Calculated properties

BaPt$_{2}$Sb$_{2}$(110) in #12, film thickness 9.5 Å / r2SCAN+rVV10+SOC / D(E) averaged from about 0.2 eV below to about 0.2 eV above E$_{F}$: 0.499 states/eV per atom
BaPd$_{2}$InGe in #129 / r2SCAN+D3(BJ)-ATM / D(E) averaged from about 0.2 eV below to about 0.2 eV above E$_{F}$: 0.594 states/eV per atom
Fe$_{2}$Co$_{3}$Pt$_{4}$(001) in #12, film thickness 7.5 Å / PBEsol / D(E) averaged from about 0.2 eV below to about 0.2 eV above E$_{F}$: 1.114 states/eV per atom / spin polarisation in the vicinity of the Fermi level: -58.26 % / highest spin moment of any atom: 2.901 Bohr magnetons
Rh2Zn in I4/mmm, (001) surface, 21.9 Å film / LDA+SOC / D(E) averaged from about 0.2 eV below to about 0.2 eV above E$_{F}$: 1.483 states/eV per atom
V$_{5}$Ir in #65 / r2SCAN+SOC / D(E) averaged from about 0.2 eV below to about 0.2 eV above E$_{F}$: 0.729 states/eV per atom
NbPt$_{4}$Pd$_{2}$ in #12 / r2SCAN+SOC / D(E) averaged from about 0.2 eV below to about 0.2 eV above E$_{F}$: 0.722 states/eV per atom
YRh$_{2}$B$_{2}$C(100) in #139, film thickness 7.5 Å / HSEsol / D(E) averaged from about 0.2 eV below to about 0.2 eV above E$_{F}$: 0.215 states/eV per atom
VNi3 in Pmmn / PBEsol / D(E) averaged from about 0.2 eV below to about 0.2 eV above E$_{F}$: 0.833 states/eV per atom
Ti$_{2}$Pd, (101)-oriented film, thickness t ≈ 12 Å / r2SCAN / D(E) averaged from about 0.2 eV below to about 0.2 eV above E$_{F}$: 0.901 states/eV per atom
InBi$_{2}$Se$_{4}$ in #166, ultrathin sheet, 1-layer slab / LDA+SOC / D(E) averaged from about 0.2 eV below to about 0.2 eV above E$_{F}$: 0.632 states/eV per atom
Mn$_{4}$Co$_{3}$Ni(100) in #139, film thickness 10.0 Å / HSE12 (remark: doubtful: the cells may be in different spin or electronic states, so their differences needn't come from the stated change) / D(E) averaged from about 0.2 eV below to about 0.2 eV above E$_{F}$: 0.149 states/eV per atom / spin polarisation in the vicinity of the Fermi level: 24.79 %
Ir$_{3}$Pt(110) in #123, film thickness 9.6 Å / SG4 / D(E) averaged from about 0.2 eV below to about 0.2 eV above E$_{F}$: 1.273 states/eV per atom
EuPdP in P63/mmc / HSE06 / D(E) averaged from about 0.2 eV below to about 0.2 eV above E$_{F}$: 0.617 states/eV per atom / spin polarisation in the vicinity of the Fermi level: 66.64 % / highest spin moment of any atom: 6.854 Bohr magnetons
ScCo$_{6}$Ge$_{6}$(10-11) in #191, film thickness 7.5 Å / r2SCAN / D(E) averaged from about 0.2 eV below to about 0.2 eV above E$_{F}$: 0.732 states/eV per atom
Ti$_{2}$PdCu$_{2}$Zn$_{2}$(10-11) in #166, film thickness 7.2 Å / PBEsol / D(E) averaged from about 0.2 eV below to about 0.2 eV above E$_{F}$: 0.702 states/eV per atom / highest spin moment of any atom: 0.000 Bohr magnetons
Sr$_{2}$Pd(100) in #140, film thickness 7.4 Å / r2SCAN+D3(BJ)-ATM / D(E) averaged from about 0.2 eV below to about 0.2 eV above E$_{F}$: 0.469 states/eV per atom
TaCrB$_{4}$(11-20) in #191, film thickness 6.1 Å / PBEsol / D(E) averaged from about 0.2 eV below to about 0.2 eV above E$_{F}$: 0.403 states/eV per atom / highest spin moment of any atom: 0.000 Bohr magnetons
L12 NbRh$_{3}$(111), film thickness 6.7 Å / mBEEF / D(E) averaged from about 0.2 eV below to about 0.2 eV above E$_{F}$: 0.978 states/eV per atom
Y$_{2}$Pd$_{2}$Ga in #127 / HISS (remark: doubtful) / D(E) averaged from about 0.2 eV below to about 0.2 eV above E$_{F}$: 0.315 states/eV per atom
Ni6Zn2N in Fm-3m, (111) surface, 12.5 Å film / PBEsol / D(E) averaged from about 0.2 eV below to about 0.2 eV above E$_{F}$: 0.469 states/eV per atom
FeCo2Ni in P4mm / r2SCAN / D(E) averaged from about 0.2 eV below to about 0.2 eV above E$_{F}$: 0.655 states/eV per atom / average Fermi velocity: 4.217 10⁵ m/s / spin polarisation in the vicinity of the Fermi level: -62.84 % / highest spin moment of any atom: 2.830 Bohr magnetons
platinum silicide in #140 / r2SCAN+SOC / D(E) averaged from about 0.2 eV below to about 0.2 eV above E$_{F}$: 0.165 states/eV per atom
YPdGa in Pnma, (001) surface, 3.8 Å film / r2SCAN+SOC / D(E) averaged from about 0.2 eV below to about 0.2 eV above E$_{F}$: 0.726 states/eV per atom
Sc2SbTe in R-3m, (11-20) surface, 8.2 Å film / r2SCAN / D(E) averaged from about 0.2 eV below to about 0.2 eV above E$_{F}$: 0.731 states/eV per atom